Simulation summary

hexagonal Ho3Sc2Al4 (P63/mcm) was studied in a learned potential, on a structure that the potential relaxed and DFT didn't, where its equilibrium volume V0 from ML force field relaxation only (no DFT relaxation) equals 22.52 A^3/atom, its ΔEf with both energy and relaxation from an ML potential instead of DFT equals -0.384 eV/atom and its ΔE_MLIP vs. competing phases (MLIP-relaxed, not DFT-relaxed) equals 42 meV per atom.
Within r2SCAN, Ca8MnGe (P4/nmm) is found to have an E_f of -0.18 eV/atom.
Within r2SCAN, Sn3As2Se (Immm) is found to have a computed VBM–CBM gap of 0.00 eV.
La3Al2I4 (P3m1) was studied in r2SCAN, where its width of the hyperbolic energy window equals 0.06 eV, its CIELAB chroma C*ab equals 7, its perceptual lightness L* equals 56, its a* (+ red, − green) equals 7, its CIE 1976 colour parameter b* equals 3 and its smallest eigenvalue of the plasma frequency tensor equals 0.04 eV.
Within r²SCAN, from the optical spectrum, hexagonal SrNd3Te4 (P63mc) is found to have a plasma frequency ωp of the free electrons of 2.61 eV.
When SnO2 (P42/mnm) is measured, the thermal conductivity is 30.3 W/(m K) (ceramic, 311 K, 98% SnO2, bulk density 6.62 g/cm3). Within Boltzmann equation in PET-MAD, on a structure that the potential relaxed and DFT didn't, SnO2 (P2/m) (temperature: 300) is found to have an average lattice thermal conductivity at 300 K from the Boltzmann transport equation with a machine-learned potential of 19.93 W/m-K, a lattice thermal conductivity (LTC) along the highest-LTC direction, MLFF-based BTE, 300 K of 34.01 W/m-K, a smallest eigenvalue of κ_lat (ML potential, phonon BTE, T = 300 K) of 11.97 W/m-K, a κph anisotropy ratio (max/min, 300 K, MLFF + BTE) of 2.84, a mean lattice contribution to the thermal conductivity at 300 K with all elements monoisotopic (Boltzmann equation, machine-learnt potential) of 21.07 W/m-K and an average phonon linewidth-to-frequency ratio at 300 K from the Boltzmann transport equation with a machine-learned interatomic potential of 0.75 %.
Within HSE06, orthorhombic KAuO2 (Pmmm) (temperature: 300) is found to have a HSE06 BTE lattice thermal conductivity κL in the best-conducting direction at 300 K of 26.33 W/m-K, an orientation-averaged phonon thermal conductivity at 300 K excluding phonon-isotope scattering (BTE with the HSE06 hybrid functional) of 9.92 W/m-K, a fractional four-phonon scattering rate Γ4/Γ_tot of heat-carrying phonons at 300 K from the HSE06 Boltzmann transport equation (BTE) of 19.5 %, a mean free path above which phonons carry half of the heat at 300 K (Boltzmann transport, HSE06) of 16.1 nm, a HSE06 lattice thermal conductivity in the a direction at 300 K from the phonon BTE of 1.54 W/m-K and a b-axis lattice thermal conductivity at 300 K (HSE06, phonon BTE) of 1.78 W/m-K.
orthorhombic YNiO3 perovskite was studied in r2SCAN, where its average volume per atom equals 10.5 A^3/atom.
Within r2SCAN, rhombohedral Fe3Rh2 (R-3m) is found to have a G of 93 GPa and a modulus of elasticity of 241 GPa.
Within r²SCAN+U, orthorhombic BaCuO2 (Cmcm) is found to have a ferromagnetic stabilization energy relative to the lowest competing magnetic order of -164 meV per magnetic atom.
Within r²SCAN+rVV10, the (0001) surface of rhombohedral Tl2CaSe2 (R-3m) is found to have a valence band maximum below the vacuum level of 4.00 eV.
rhombohedral ZnSc9N10 (R3m) (element: N) was studied in r²SCAN, initial state alone, where its mean initial-state N 1s core-level binding energy equals 394.43 eV and its largest initial-state N 1s core-level shift between any two sites equals 0.50 eV.
Within r2SCAN, Pr(SH)2Br (P21/m) is found to have a theoretical density of 3.94 g/cm3 and an E_compound − E_competing phases of -21 meV per atom.
Within Boltzmann equation in PET-MAD, on a structure that the potential relaxed and DFT didn't, MgZn3N2I2 (Pbca) (temperature: 300) is found to have an average lattice thermal conductivity at 300 K from the Boltzmann transport equation with a machine-learned potential of 0.77 W/m-K, a lattice thermal conductivity (LTC) along the highest-LTC direction, MLFF-based BTE, 300 K of 0.83 W/m-K, a smallest eigenvalue of κ_lat (ML potential, phonon BTE, T = 300 K) of 0.74 W/m-K, a κph anisotropy ratio (max/min, 300 K, MLFF + BTE) of 1.12, a mean lattice contribution to the thermal conductivity at 300 K with all elements monoisotopic (Boltzmann equation, machine-learnt potential) of 0.79 W/m-K and an average phonon linewidth-to-frequency ratio at 300 K from the Boltzmann transport equation with a machine-learned interatomic potential of 6.43 %.
Within r2SCAN, monoclinic SrRh2O4 (P21/m) is found to have a total magnetic moment per atom of 0.00 μ_B/atom.
When InS (Pnnm) is measured, the band gap is 1.9 eV (orthorhombic). Within HSEsol, orthorhombic InS is found to have a computed VBM–CBM gap of 2.04 eV.
orthorhombic CaSiN2 was studied in r2SCAN, where its total magnetic moment per atom equals 0.00 μ_B/atom.
Within r2SCAN, rhombohedral Ca4YN3 (R-3m) is found to have an E_f of -1.15 eV/atom.
hexagonal ScVN2 (P63/mmc) was studied in r2SCAN, where its computed smallest valence-to-conduction band separation at the same k-point equals 0.05 eV.
Within r2SCAN, cubic Ba3InTa4O12 (Im-3m) is found to have an average volume per atom of 13.6 A^3/atom.
Within HSE06, Li3Ti4NiPt3In3Sn (Cm) is found to have a computed VBM–CBM gap of 0.96 eV.
monoclinic La2SiO5 was studied in r2SCAN, where its G equals 45 GPa and its modulus of elasticity equals 117 GPa.
Within r2SCAN, Ta5Nb4Ni28 (P21/m) is found to have an average volume per atom of 12.0 A^3/atom.
Within r2SCAN, monoclinic NaRhGeO4 (P21/m) is found to have a theoretical density of 5.15 g/cm3, an E_compound − E_competing phases of -7 meV per atom and a cohesive energy of 4.67 eV/atom.